| Formula | Space group | System | Method | Remark | Result |
|---|---|---|---|---|---|
| CdAlPS | R3m | - | GGA-PBEsol | - | ε<sub>s</sub> 10.1 |
| YbPt<sub>5</sub> | Cm | +1% biaxial strain in the (001) plane | GGA-PBEsol | - | volume 17.1 Å³ per atom |
| C<sub>8</sub>H<sub>4</sub>Cl<sub>2</sub>N<sub>2</sub> | C2/c | - | r²SCAN+D3(BJ) | - | CBM effective mass 3.74 m₀ |
| montroydite (mercuric oxide) | Pnma | -2.4% biaxial strain in the (010) plane | r²SCAN+D3(BJ) | doubtful | m<sub>h</sub>* (harmonic average over directions) 1.138 m₀ |
| Cu<sub>2</sub>CdGeS<sub>2</sub>Te<sub>2</sub> | Ama2 | +2.4% biaxial strain in the (100) plane | WC | - | near-Fermi-level density of states (DOS, window half-width ≈ 0.4 eV) 0.189 states/eV per atom |
| Sc<sub>6</sub>IrCo<sub>5</sub> | Cmmm | +3% uniaxial strain along [001] | HSE | - | computed bandgap energy 0.00 eV |
| Ag<sub>4</sub>Cl<sub>2</sub>IBr | Aem2 | - | HSE | - | ΔE vs. I-4 order 1.127 meV/atom |
| cubic perovskite potassium niobate | - | - | GGA-PBEsol | - | computed bandgap energy 1.53 eV |
| Fe<sub>4</sub>AlSi<sub>3</sub> | P4/mmm | -2.4% biaxial strain in the (100) plane | MACE-MPA-0 (machine-learned potential) | - | volume 10.1 Å³ per atom |
| LaO<sub>3</sub> | Cmcm | - | GGA-PBEsol | - | volume 13.1 Å³ per atom |
| CoNi2Ga | P4/mmm | - | SevenNet-l3i5 (machine-learned potential) | - | volume 11.5 Å³ per atom |
| TaSe5 | Cmcm | +1% biaxial strain in the (100) plane, other dimensions held | HSE06+D3(BJ) | - | near-Fermi-level density of states (DOS, window half-width ≈ 0.4 eV) 0.249 states/eV per atom; E<sub>strain</sub> 1.249 meV/atom; half-trace of the in-plane stress tensor (compression negative) 0.824 GPa |
| Rh<sub>4</sub>NiMn<sub>5</sub> | P3m1 | - | r²SCAN | - | E<sub>form</sub> -0.04 eV atom⁻¹ |
| Ba<sub>2</sub>PbS<sub>3</sub> | P-3m1 | - | r²SCAN | - | Hill shear modulus 26.28 GPa; VRH Young's modulus 66.84 GPa; elastic constant C<sub>11</sub> 81.43 GPa; elastic constant C<sub>12</sub> 27.46 GPa; elastic constant C<sub>13</sub> 37.11 GPa |
| Ba<sub>2</sub>Co<sub>3</sub>P<sub>3</sub> | Immm | on the lattice of Ba2Pd3P3 | r²SCAN | - | magnetic moment per atom 0.51 μ_B/atom |
| Ca<sub>8</sub>Te<sub>3</sub>SeH<sub>8</sub> | C2/m | on the lattice of Sr8Te3SeH8 | r²SCAN | - | computed E<sub>g</sub> (direct) 1.650 eV |